Task: estimate the PBE+D3(BJ) result for a neutral I-on-S antisite defect (site 3 of 4) in Sb4S4BrI3 (Pm) (24-atom cell, μ_i = μ_i(pure element)).
Answer: formation energy E_f 1.12 eV

Q: What does DFT (r2SCAN) give for P substituting for S (site 2 of 5) in MgCd2Zn2S5 (R3m) (1 in 20)?
A: The M_tot per cell is 0.932 μ_B and the maximum local spin moment is 0.301 μ_B.

Task: estimate the DFT-PBEsol result for ordered Cd0.75Zn0.25O(010) (C2/m) (thickness t = 4.9 Å).
Answer: CBM depth below vacuum 4.96 eV

Q: What does PBE+D3(BJ) give for a neutral Mo vacancy in TiMoS4 (P-6m2) (24-atom cell)?
A: The mean radial shift ⟨Δr⟩ of the defect's first neighbours (negative if inward) is 0.036 Å and the largest host-atom relaxation distance is 0.057 Å.

Task: estimate the PBE+D3(BJ) result for TiSSe (P3m1).
Answer: heat of formation -1.27 eV atom⁻¹

Task: estimate the DFT (r2SCAN) result for SiC(11-20) (R3m) (thickness t = 6.2 Å).
Answer: surface energy γ 2.91 J m⁻²
In experiments on SiC (phase not stated), the mean surface energy is 2.8 J/m² (ceramic).

Task: estimate the hybrid DFT (HSE06) result for InScYN3(010) (Imm2) (thickness t = 4.7 Å).
Answer: VBM depth below vacuum 4.26 eV

Task: estimate the DFT-PBE result for the (11-20) surface of ZnSiN2 (P3m1) (9.1 Å film).
Answer: VBM depth below vacuum 5.04 eV

Task: estimate the DFT (r2SCAN) result for a neutral Ti-on-Ir antisite (site 2 of 2) in Ti6Ir7Al16 (Fm-3m) (29-atom cell).
Answer: mean radial shift ⟨Δr⟩ of the defect's first neighbours (negative if inward) 0.063 Å and largest host-atom relaxation distance 0.275 Å

Q: What does DFT-PBEsol give for a neutral Co-on-V antisite in VFeCoSi (F-43m) (32-atom cell)?
A: The N(E) within ~0.4 eV of E_F is 0.758 states/eV per atom, the spin polarization near the Fermi level is 37.82 %, the M_tot per cell is 15.77 μ_B and the maximum local spin moment is 1.225 μ_B.

Task: estimate the revPBE+D3(BJ) result for a neutral Ga vacancy in a sheet of GaSe (calculated in a cell of 36 atoms).
Answer: work function Φ 5.36 eV

Q: What does DFT (r2SCAN) give for the (11-20) surface of SnGe (P63/mmc) (6.2 Å film) (remark: doubtful: it includes the strain energy of another functional's geometry)?
A: The surface energy γ is 0.54 J m⁻².

Q: What does DFT-PBE give for O substituting for N in rock-salt TiN (Fm-3m) (6.25% O)?
A: The unit-cell parameter a is 4.252 Å, the mean dopant-site bond length (CN = 6) is 2.226 Å and the relative change in volume per atom is 0.373 %.

Q: What does DFT-PBE give for the (11-20) surface of CoPtNi (P3m1) (6.6 Å film)?
A: The N(E) within ~0.2 eV of E_F is 1.189 states/eV per atom, the spin polarization near the Fermi level is -62.05 % and the maximum local spin moment is 2.023 μ_B.

Task: estimate the rev-vdW-DF2 result for Pb3S2Se (P-3m1).
Answer: calculated E_g (direct) 0.329 eV

Task: estimate the DFT-PBE result for a (010) film of MgZn2O3 (about 15 Å thick ({110} on the underlying cubic axes), with Cd for the outermost Zn).
Answer: ⟨d_NN⟩ 1.997 Å, vertical height h between the lowest and highest atoms 13.37 Å and distance from a substituted site to the nearest host atom in the film 2.108 Å